DFT results

- Mg3CdTe4 (P-43m), Sb-for-Cd substitution (Sb_Cd), ordered alloy: r²SCAN+rVV10 distance from the Sb atom to its nearest neighbour, Te (charge -1) 2.98 Å, displacement of the Sb atom from the lattice site (charge -1) 1.14 Å